| Compound | Space group | Case | Theory | Remark | Result | experiment |
|---|---|---|---|---|---|---|
| Zr2RhAu6 | C2/m | (010) surface, 7.7 Å film | PBEsol | - | workfunction 4.58 eV | - |
| LuNaO₂ | No. 166 | - | MACE-MPA-0 (machine-learned potential) | - | cell volume per atom 13.3 Å3/atom | - |
| chalcopyrite AgAlSe2 | I-42d | Re substituting for Al, 1 in 8 | r2SCAN | - | computed largest spacing between adjacent energy levels near the Fermi level 0.955 eV; computed gap between the highest occupied and lowest unoccupied levels 0.489 eV | undoped AgAlSe2 (chalcopyrite, I-42d): band gap = 2.55 eV |
| Al₇Au₂Y₃ | No. 166 | - | r2SCAN | - | ΔEf -0.66 eV per atom | - |
| BiSc₃Te₂ | No. 139 | (110) facet, thickness t = 11.7 Å | r2SCAN-L | - | workfunction 3.50 eV | - |
| As₅Ga₆Sb | No. 157 | - | PBEsol | - | bulk modulus B0 67 GPa | - |
| PbSSeSn | No. 10 | neutral Se vacancy, 32-atom supercell, elemental reference states | LDA+SOC | doubtful: it includes the strain energy of another functional's geometry | formation enthalpy 2.11 eV | - |
| AuInNiSn | No. 156 | neutral Ni vacancy (next to 2 Au and 6 Sn), 36-atom supercell, elemental reference states | r2SCAN | - | formation enthalpy 0.86 eV | - |